Simulation summary

Formula	Symmetry	Theory	Remark	Excess enthalpy over a mechanical mixture of P-62m ZrPtGa and P-62m ZrPtAl [meV per atom]
Zr3Pt3AlGa2	Amm2	DFT (PBEsol)	doubtful: the cell and its end members may not have kept one structure	-1.820
Al2GaPt3Zr3	#38	PET-OMAD-S (machine-learned potential)	doubtful: the cell and its end members may not have kept one structure	-2.646